DFT results

(110)-oriented Sr2TiRuO6 surface (space group P4/mmm, No. 123) by DFT-r2SCAN → workfunction 4.58 eV
TiS (titanium(II) sulfide) (space group P-6m2, No. 187), (11-22) surface by DFT-r2SCAN → workfunction 3.07 eV